Computed values

When the orthorhombic PdRa2O3(100) surface (Immm) (7.9 Å slab) is calculated with r²SCAN, the DOS within ~0.2 eV of EF is 0.192 states/eV per atom. When the tetragonal ZnRh3Nb2(110) surface (P4/mmm) (4.1 Å slab) is calculated with LDA, the work function φ is 4.2 eV. We ran HSE on neutral copper at an interstitial site in monoclinic ZnAg2CaF8 (C2/m) (24-atom simulation cell, with respect to the elemental phases) (remark: doubtful: it includes the strain energy of another functional's geometry) and found that its defect formation enthalpy ΔHf is -4.1 eV. When the (110) surface of Heusler ScPd2Sn (Fm-3m) (9.2 Å film) is calculated with HSE, the DOS within ~0.2 eV of EF is 0.467 states/eV per atom. When a (110)-cut slab of Co2NbMg (about 11 Å thick, with indium in place of the outermost magnesium) is calculated with LDA, the DOS within ~0.2 eV of EF is 0.846 states/eV per atom and the maximum local spin moment is 0.000 μ_B. We ran rVV10 on a neutral vacancy on the tellurium sublattice (6-fold site) in rhombohedral Te2Se (R3m) (supercell size: 48 atoms) and found that its calculated widest gap in the density of states around EF is 0.343 eV and its calculated energy gap between occupied and unoccupied states is 0.343 eV. When an isolated sheet of monoclinic WNb3Se8 (Cm) (1 monolayer) is calculated with HISS, the work function φ is 5.8 eV. When the tetragonal Al5Cu4Ni(101) surface (P4/mmm) (8.7 Å slab) is calculated with r²SCAN, the mean nearest-neighbour distance is 2.486 Å, the separation of the film's two opposite outermost atomic planes is 7.785 Å and the shortest interatomic contact is 2.430 Å. When neutral lithium at an interstitial site in cubic cadmium peroxide (Pa-3) (supercell of 24 atoms, under cadmium-rich conditions) is calculated with HSE (remark: doubtful: it includes the strain energy of another functional's geometry), the defect formation enthalpy ΔHf is -0.6 eV. When cubic FeLaSrBaO6 (F-43m) is calculated with WC (remark: not the ground state; doubtful: the cell and its end members may not have kept one structure), the Ba2LaFeO6–Sr2LaFeO6 mixing energy (Fm-3m endmembers as reference) is 2.048 meV per atom. We ran BEEF-vdW on orthorhombic BiAu8In4Sb3 (Fmm2) and found that its E_f is -0.1 eV per atom. When Cd substituting for Ag in La5Ag (P4/mmm) (1 in 4) is calculated with OFR2 (remark: doubtful: it includes the strain energy of another functional's geometry), the substitution energy is -0.1 eV.